Computed values

pristine (0001) facet of α-phase Al2O3, Cl atom (in Cl4Nb; bonded to Nb, and to Al of the surface; one of 2 alike) of reacted NbCl5 (split into Cl4Nb (on Al and O) and Cl (on Al)), coverage 0.73 per nm²
functional: HSE06 ΔSCF on r2SCAN+rVV10 geometries
remark: not checked against measurements; other products may be lower
ΔEB(Cl 2p3/2) vs. the mean for inequivalent Nb-bound Cl in NbCl5(g): -1.33 eV

fluorine incorporated in place of oxygen in the amorphous InGaZnO4 network, at an O site originally bonded to Ga at 1.89 Å, Zn at 2.07 Å, In at 2.13 Å, Zn at 2.15 Å, Fermi level at the conduction band minimum, against ½F2 and ½O2
functional: r²SCAN
remark: a learned potential made the glass; not checked against measurements; one site in one model; in a larger cell the conduction band may take its electrons; includes a lasting rearrangement of the glass
ΔEf (charge -1): 0.42 eV